{"formula": "Hg2In2Cl3", "sg": "P-1", "xc": "r2SCAN+rVV10", "states at Fermi level with spin-orbit coupling [per eV per atom]": 0.26}
{"formula": "BeAl2S4", "sg": "I-4", "xc": "r2SCAN shifted to the HSE06 gap", "refractive index at long wavelengths": 2.19, "electronic permittivity": 4.78, "refractive index at 589 nm": 2.25, "birefringence at long wavelengths": 0.001, "birefringence at 589 nm": 0.002, "Abbe number": 26}
{"formula": "Sr2Ir3AuSn4", "sg": "P-4m2", "xc": "DFT-r2SCAN", "interband ε2 (3 eV)": 7.0, "interband ε2 (5 eV)": 6.4}
{"formula": "AcSBr", "sg": "P21/c", "xc": "r2SCAN+rVV10", "volume [Å³ per atom]": 32.2}
{"formula": "AgPH2Se2", "sg": "C2/m", "xc": "r2SCAN+rVV10", "mean electron mass [electron masses]": 0.52}
{"formula": "ZnGa2TeS3", "sg": "P1", "xc": "DFT-r2SCAN", "bulk over shear modulus": 1.70, "longitudinal sound speed [km/s]": 4.42, "transverse sound speed [km/s]": 2.54, "mean sound speed [km/s]": 2.82, "Debye temperature [K]": 293, "minimum lattice thermal conductivity [W/(m K)]": 0.65}
{"formula": "adamantane (C10H16)", "sg": "P-421c", "xc": "r2SCAN+rVV10 shifted to the HSE06 gap", "onset of direct absorption at 1 per μm [eV]": 7.09, "calculated onset above band gap [eV]": 0.56, "onset of direct absorption at 10 per μm [eV]": 8.08, "direct absorption at 589 nm [per μm]": 0.00, "efficiency of an ideal solar cell 0.5 μm thick by direct absorption [%]": 0.0}
{"formula": "HfTiAu", "sg": "P4/nmm", "xc": "DFT-r2SCAN", "calculated band gap with spin-orbit coupling [eV]": 0.00}